| formula | case | theory | remark | result |
|---|---|---|---|---|
| glassy InGaZnO₄ | O atom (neighbours Ga at 1.88 Å (which has 4 O), Zn at 2.06 Å (6 O), Ga at 2.15 Å (5 O), In at 2.18 Å (5 O)), melt-quench model no. 7, without defects, 1 eV smearing, energy calibration from the experimental ZnO peak position | r2SCAN with half a core hole | such values missed their lab check; a learned potential made the glass | onset energy of the oxygen K-edge NEXAFS spectrum at the 0.25 Mb level 531.97 eV; O K-edge XAS intensity-weighted average energy (IWAE, 528–548 eV) 539.01 eV; O K-edge NEXAFS peak position (1st of 5) 534.0 eV; position of the 2nd of 5 oxygen K-edge absorption peaks 536.9 eV; O K-edge absorption peak energy (3rd of 5 peaks) 540.0 eV; O K-edge XANES peak energy (peak 4 of 5) 541.9 eV |
| amorphous oxide with a metal composition of In:Ga:Zn = 1:2:1 | O atom (neighbours Ga at 1.82 Å (which has 4 O), Zn at 2.01 Å (5 O), In at 2.10 Å (6 O)), melt-quench model no. 3, without defects, 1 eV smearing, energy calibration from the experimental ZnO peak position | r2SCAN with half a core hole | such values missed their lab check; a learned potential made the glass | onset energy of the oxygen K-edge NEXAFS spectrum at the 0.25 Mb level 531.85 eV; O K-edge XAS intensity-weighted average energy (IWAE, 528–548 eV) 538.93 eV; O K-edge NEXAFS peak position (1st of 3) 536.0 eV; position of the 2nd of 3 oxygen K-edge absorption peaks 538.1 eV; O K-edge absorption peak energy (3rd of 3 peaks) 540.1 eV |
| non-crystalline In-Zn oxide of metal composition In:Zn = 1:1 | O atom (neighbours Zn at 1.98 Å (which has 4 O), Zn at 2.00 Å (4 O), In at 2.14 Å (6 O), Zn at 2.16 Å (4 O)), melt-quench model no. 3, without defects, 1 eV smearing, energy calibration from the experimental ZnO peak position | r2SCAN with a full core hole | such values missed their lab check; a learned potential made the glass | onset energy of the oxygen K-edge NEXAFS spectrum at the 0.25 Mb level 531.74 eV; O K-edge XAS intensity-weighted average energy (IWAE, 528–548 eV) 538.36 eV; O K-edge NEXAFS peak position (1st of 3) 533.6 eV; position of the 2nd of 3 oxygen K-edge absorption peaks 535.7 eV; O K-edge absorption peak energy (3rd of 3 peaks) 539.4 eV |
| amorphous oxide with a metal composition of In:Ga:Zn = 5:1:6 | O atom (neighbours Ga at 1.91 Å (which has 4 O), Zn at 2.01 Å (4 O), In at 2.26 Å (5 O), In at 2.28 Å (5 O); 2.14 Å from the defect) at an O vacancy (charge +2; the missing O was bonded to 1 In, 1 Ga and 2 Zn; nearest metals Zn at 2.0 Å, Ga at 2.1 Å, In at 2.3 Å, Zn at 2.8 Å and Zn at 3.0 Å), broadened by 1 eV, energy scale aligned to the experimental peak of ZnO | r2SCAN with half a core hole | such values missed their lab check; a learned potential made the glass | onset energy of the oxygen K-edge NEXAFS spectrum at the 0.25 Mb level 531.64 eV; O K-edge XAS intensity-weighted average energy (IWAE, 528–548 eV) 538.51 eV; O K-edge NEXAFS peak position (1st of 2) 534.4 eV; position of the 2nd of 2 oxygen K-edge absorption peaks 538.7 eV |
| amorphous oxide with a metal composition of In:Ga:Zn = 3:1:1 | O atom (neighbours In at 2.07 Å (which has 5 O), In at 2.07 Å (5 O), In at 2.08 Å (6 O)), melt-quench model no. 2, without defects, 1 eV smearing, energy calibration from the experimental ZnO peak position | r2SCAN with a full core hole | such values missed their lab check; a learned potential made the glass | onset energy of the oxygen K-edge NEXAFS spectrum at the 0.25 Mb level 531.30 eV; O K-edge XAS intensity-weighted average energy (IWAE, 528–548 eV) 538.36 eV; O K-edge NEXAFS peak position (1st of 2) 532.7 eV; position of the 2nd of 2 oxygen K-edge absorption peaks 539.5 eV |
| amorphous oxide with a metal composition of In:Ga:Zn = 1:1:2 | O atom (neighbours Ga at 1.83 Å (which has 4 O), Zn at 1.94 Å (4 O), Zn at 1.94 Å (5 O)), melt-quench model no. 4, without defects, 1 eV smearing, energy calibration from the experimental ZnO peak position | r2SCAN with half a core hole | such values missed their lab check; a learned potential made the glass | onset energy of the oxygen K-edge NEXAFS spectrum at the 0.25 Mb level 532.41 eV; O K-edge XAS intensity-weighted average energy (IWAE, 528–548 eV) 539.03 eV; O K-edge NEXAFS peak position (1st of 2) 536.2 eV; position of the 2nd of 2 oxygen K-edge absorption peaks 537.7 eV |
| non-crystalline In-Ga oxide of metal composition In:Ga = 1:1 | O atom (neighbours Ga at 2.11 Å (which has 5 O), In at 2.11 Å (6 O), In at 2.22 Å (5 O), In at 2.28 Å (7 O)), melt-quench model no. 4, without defects, 1 eV smearing, energy calibration from the experimental ZnO peak position | LAK with a full core hole on r2SCAN geometries | such values missed their lab check; a learned potential made the glass | onset energy of the oxygen K-edge NEXAFS spectrum at the 0.25 Mb level 531.73 eV; O K-edge XAS intensity-weighted average energy (IWAE, 528–548 eV) 538.07 eV; O K-edge NEXAFS peak position (1st of 2) 533.6 eV; position of the 2nd of 2 oxygen K-edge absorption peaks 538.0 eV |
| amorphous oxide with a metal composition of In:Ga:Zn = 2:1:1 | O atom (neighbours In at 2.06 Å (which has 5 O), In at 2.13 Å (6 O), In at 2.15 Å (5 O); 2.97 Å from the defect) at an O vacancy (charge +2; the missing O was bonded to 1 In and 2 Ga; nearest metals In at 2.1 Å, Ga at 2.6 Å, Ga at 2.7 Å, Zn at 3.2 Å and In at 3.3 Å), broadened by 1 eV, energy scale aligned to the experimental peak of ZnO | r2SCAN with half a core hole | such values missed their lab check; a learned potential made the glass | onset energy of the oxygen K-edge NEXAFS spectrum at the 0.25 Mb level 531.08 eV; O K-edge XAS intensity-weighted average energy (IWAE, 528–548 eV) 538.31 eV; O K-edge NEXAFS peak position (1st of 3) 533.2 eV; position of the 2nd of 3 oxygen K-edge absorption peaks 537.9 eV; O K-edge absorption peak energy (3rd of 3 peaks) 543.4 eV |